DFT results

Hf-doped Σ3 (112)[1-10] symmetric tilt grain boundary in bcc Mo (substituting on the most open Mo site, one solute atom per 0.73 nm²) was studied in DFT (r2SCAN) (remark: this method missed its lab check), where its E_seg vs. substitutional solute in bulk Mo (E_seg < 0: segregation favored) equals -0.04 eV.